Crystal & Space group & System & Theory & Remark & Result & measured \\
\hline
CdZnSn2O6 & R3 & +1.5% shear strain between [11-20] and [0001] & PBE & doubtful & orientationally averaged effective hole mass (harmonic average) 2.411 m₀ & - \\
MgCdHgSe₃ & P3m1 & +1.6% equibiaxial strain in (112̄0) & r2SCAN & - & orientationally averaged effective hole mass (harmonic average) 0.192 m₀; total energy per atom referenced to zero strain 3.321 meV per atom; average in-plane stress (σxx + σyy)/2 (tensile > 0) 1.232 GPa & - \\
cubic SrSnO₃ & Pm3̄m & at 7.5 GPa & PBEsol & doubtful & orientationally averaged effective hole mass (harmonic average) 0.965 m₀ & - \\
spinel-type Li₂MoO₄ & - & - & PBE & doubtful & orientationally averaged effective hole mass (harmonic average) 1.732 m₀ & - \\
PbSi₅C₆ & P3m1 & - & r2SCAN & - & orientationally averaged effective hole mass (harmonic average) 0.619 m₀ & - \\
trirutile-type MgTa₂O₆ & - & - & PBEsol & - & orientationally averaged effective hole mass (harmonic average) 1.963 m₀ & - \\
Sr₂SnTiO₆ & Fm3̄m & at 10 GPa & PBEsol & - & orientationally averaged effective hole mass (harmonic average) 1.032 m₀ & - \\
TiSi₂O₆ & C222 & at 4 GPa & PBEsol & - & orientationally averaged effective hole mass (harmonic average) 2.027 m₀ & - \\
Ca₃Sn₂O₇ & Cmcm & - & r2SCAN & - & orientationally averaged effective hole mass (harmonic average) 1.837 m₀ & - \\
Al₃As₂Sb & P3m1 & +1.5% (101̄0) biaxial strain, out-of-plane dimension fixed & PBEsol+D3(BJ) & - & orientationally averaged effective hole mass (harmonic average) 0.204 m₀ & - \\
LiAsI₄ & C2/m & - & PBEsol+D3 & - & orientationally averaged effective hole mass (harmonic average) 0.853 m₀; isotropic shear modulus μ (Hill approximation) 13.17 GPa; Young's modulus (Voigt–Reuss–Hill average) 33.05 GPa; νH 0.255 & - \\
BaSrHf₂O₆ & Imm2 & - & r2SCAN & doubtful & orientationally averaged effective hole mass (harmonic average) 1.977 m₀ & - \\
Au₂PbS₃ & Cc & uniaxially strained by -0.5% along [010] & optB86b-vdW & - & orientationally averaged effective hole mass (harmonic average) 0.392 m₀ & - \\
GaSe & - & free-standing 2D crystal & PBEsol & - & orientationally averaged effective hole mass (harmonic average) 2.840 m₀ & - \\
TiO₂-II & Pbcn & +1.6% uniaxial deformation along [001], cell otherwise fixed & GFN1-xTB (tight binding) & - & orientationally averaged effective hole mass (harmonic average) 1.152 m₀; total energy per atom referenced to zero strain 2.077 meV per atom; uniaxial stress (tension positive) 4.424 GPa & unstrained TiO2 (anatase, I41/amd): hole mass = 0.8 m_e (298 K) \\
NaLaAsI & P4/mmm & - & PBE & doubtful: the gap is so narrow that the bands may be inverted & orientationally averaged effective hole mass (harmonic average) 0.185 m₀ & - \\